First-principles data

orthorhombic magnesium copper germanide (MgCu2Ge) in Pnma, orthorhombic by DFT (r2SCAN) -> calculated density 6.17 g/cm3, energy relative to competing phases 72 meV atom⁻¹, cohesive energy 3.43 eV per atom, N(EF) 0.18 per eV per atom
triclinic Ba7 C6 Ca1 N20 O15 Si12 Sr1 in P1, triclinic by PBE0 -> theoretical minimum direct band gap 5.83 eV, theoretical energy gap including spin-orbit interaction 5.73 eV, calculated density 3.58 g/cm3, energy relative to competing phases 27 meV atom⁻¹
delafossite AgScO2, carriers: holes by HSE06 with spin-orbit coupling where it matters, at 300 K -> valence-band DOS effective mass md* from HSE06 4.29 m₀
orthorhombic barium copper oxide (Ba3Cu26O16) in C222, orthorhombic by r²SCAN+U -> calculated density 5.76 g/cm3, energy relative to competing phases 32 meV atom⁻¹
tetragonal hafnium zirconium iridium antimonide (HfZrIr2Sb2) in P-4m2, tetragonal by Meep, on r²SCAN with the gap of HSE06 -> wire grid polarizer contrast ratio at 365 nm 53.5 dB, wire-grid transmittance T at λ = 365 nm 44 %
monoclinic sodium actinium oxide (NaAcO2) in P2_1/c, monoclinic, temperature: 300 by Boltzmann equation in r²SCAN+rVV10 -> r²SCAN+rVV10 κl,avg at room temperature 1.97 W/m-K, lattice thermal conductivity along the least conductive direction at room temperature (BTE, r2SCAN) 1.61 W/m-K, lattice thermal conductivity anisotropy ratio κ_max/κ_min at room temperature (BTE, r2SCAN) 1.46, average phonon broadening relative to mode frequency at room temperature from the BTE with the r2SCAN functional 3.90 %, ratio of coherence conductivity κc to total lattice thermal conductivity κL at room temperature (BTE with the r2SCAN functional) 19.00 %
rhombohedral As1 Ga3 Se3 in R3m, rhombohedral by r²SCAN+rVV10 -> average volume per atom 23.6 Å³/atom
LiSrCuSiS4 in Pc by DFT (r2SCAN) -> high-frequency dielectric constant 4.97, lowest zone-centre optical mode frequency 45 cm⁻¹, maximum zone-center phonon frequency with LO-TO splitting 564 cm⁻¹
rhombohedral cadmium indium tin oxide (CdIn2SnO6) in R3, rhombohedral by hybrid DFT (HSE06) -> theoretical minimum direct band gap 2.67 eV, calculated density 7.30 g/cm3
BaSrMg2Zn2P4 in P21/m by hybrid DFT (HSE06) (remark: with a line 99% as strong at 165 cm⁻¹) -> HSE06 frequency of the most intense IR mode 285 cm⁻¹
NbFeSb half-Heusler, carriers: electrons by PBEsol, with HSE06's band energies -> electron mobility μe along the most favorable axis, from full electron–phonon matrix elements 610 cm² V⁻¹ s⁻¹, electron weighted mobility μw (mobility × DOS mass^(3/2)) 360 cm² V⁻¹ s⁻¹, momentum relaxation time τm of electrons 120 fs, magnitude of the Seebeck coefficient at an electron concentration of 10¹⁸ cm⁻³ in that model 400 μV/K, share of electron resistivity from LA and TA phonon scattering (nearest 5%) 15 %, electron density-of-states effective mass (HSE06) 0.71 m₀
tetragonal Ge3 O16 Si1 Ti4 in P-42m, tetragonal, temperature: 300 by hybrid DFT (HSE06) -> lattice thermal conductivity along the most conductive direction at room temperature from the Boltzmann transport equation with HSE06 17.53 W/m-K, orientation-averaged phonon thermal conductivity at room temperature excluding phonon-isotope scattering (BTE with the HSE06 hybrid functional) 16.96 W/m-K, 4-phonon scattering normalised by total scattering for heat-transporting modes at room temperature (phonon Boltzmann equation, HSE06 hybrid DFT) 3.3 %, Λ50 at room temperature (phonon BTE, HSE06) 72.5 nm, HSE06 lattice thermal conductivity in the a direction at room temperature from the phonon BTE 17.53 W/m-K, phononic thermal conductivity κph parallel to the crystallographic b axis at room temperature from the BTE at the HSE06 level 17.53 W/m-K
CdInGeAsSeCl2 in P-3m1 by DFT (r2SCAN) -> magnetic moment per atom 0.00 μB/atom
SrBi4Si3O13 in P63 by hybrid DFT (HSE06) -> theoretical Eg 4.88 eV
trigonal indium gallium nitride (In5Ga2N7) in P3_1, trigonal by DFT (r2SCAN) -> ΔEf -0.22 eV per atom
trigonal Al10 F36 Mg1 Ni1 Tl2 in P3m1, trigonal by DFT (r2SCAN) -> r2SCAN BTE mean free path Λ50 at 50% thermal conductivity accumulation at room temperature 4.6 nm, four-phonon (4ph) share of scattering among the phonons responsible for heat transport at room temperature from the Peierls–Boltzmann equation in r2SCAN 11.0 %